Simulation summary

LDA on r²SCAN+rVV10 geometries gives an unsupported 12-cation-layer slab model of the (10-10) surface of α-Al2O3 (corundum, R-3c) (indices for (a, b, c) = (4.8, 4.8, 13.0) Å, 9 H2O(ads) per 62 Å² on each side) (remark: the same calculation in r2SCAN+rVV10 missed its lab check) a surface formation energy (mean of both faces, relative to the crystal and free H2O at 0 K) of -1.60 J m⁻² and a reaction energy per H2O taken up by the bare film (negative if exothermic) of -1.793 eV.
RPBE on rescaled PBEsol geometries gives the crystal surface cut parallel to the (3 3 -2) plane of W (No. 229) (vicinal to (110), no surface reconstruction) (remark: not checked against measurements) a surface formation energy of 3.41 J m⁻².
rev-vdW-DF2 gives the (130) surface of ZrSi2 (No. 63) (outer planes as cut: Si/Zr/Si/Si at depths of 0.0/0.1/0.3/1.7 Å, axes: 3.7 × 14.8 × 3.7 Å) (remark: not checked against measurements) a surface formation energy of 2.57 J m⁻².
HSE06 on r²SCAN+rVV10 geometries predicts that a t-Hf0.5Zr0.5O2 (001) slab in vacuum (P42/nmc, 7 cation layers) (clean slab, Hf and Zr on alternating planes, indexed to a 3.6 × 3.6 × 5.2 Å bulk cell) (remark: not checked against measurements) has a surface formation energy (mean of both faces) of 1.30 J m⁻², an energy with respect to the bulk monoclinic (P21/c) phase of 420.9 meV per cation, an energy of the uncleaved crystal above the bulk monoclinic phase (space group P21/c) of 124.3 meV per cation and a size of the vacuum-level shift from one face to the other of 0.01 eV.
r²SCAN on r²SCAN+rVV10 geometries gives a (11-20)-cut slab of B4 (wurtzite, P63mc) ZnO with 10 cationic layers and vacuum on both sides (after adsorption of 1 H2O per 29 Å² on each of the two surfaces) (remark: the same calculation in r2SCAN+rVV10 missed its lab check) a surface formation energy (mean of both faces, relative to the crystal and free H2O at 0 K) of 0.45 J m⁻² and a reaction energy per H2O taken up by the bare film (negative if exothermic) of -1.292 eV.
PBEsol on r²SCAN+rVV10 geometries gives a substrate-free HfO2 film with a thickness of 6 cation layers, cut parallel to the (001) plane of the polar Pca21 crystal (polar c direction, ε_∥ = +1.5% (biaxial), each 27 Å² cell carrying 1 extra OH⁻ on its positive surface and 1 extra H⁺ on its negative surface) (remark: not checked against measurements) a surface formation energy (mean of both faces, relative to the equally strained crystal and free H2O at 0 K) of 1.25 J m⁻², an energy relative to the bulk monoclinic (P21/c) phase without strain and free H2O at 0 K of 430.6 meV per cation and a total energy of the uncleaved crystal at matching strain relative to that of undeformed monoclinic bulk (space group P21/c) of 80.7 meV per cation.
LDA on r²SCAN+rVV10 geometries gives a t-ZrO2 (001) slab in vacuum (P42/nmc, 6 cation layers) (indexed using lattice parameters 3.6, 3.6 and 5.2 Å, applied biaxial strain of -1.5%, nothing adsorbed) (remark: not checked against measurements) a surface formation energy (mean of both faces, relative to the equally strained crystal) of 1.66 J m⁻², an energy relative to the unstrained bulk monoclinic (P21/c) phase of 481.4 meV per cation, a total energy of the uncleaved crystal at matching strain relative to that of undeformed monoclinic bulk (space group P21/c) of 47.6 meV per cation and a size of the vacuum-level shift from one face to the other of 0.00 eV.
RPBE on rescaled PBEsol geometries gives the (6-1-50) surface of Ru (P63/mmc) (unreconstructed, terrace ending in a close pair of planes, vicinal to (10-10), lowest-energy edge termination in PBEsol, whose least coordinated atom is Ru with 7 neighbours) (remark: not checked against measurements) a surface formation energy of 2.90 J m⁻².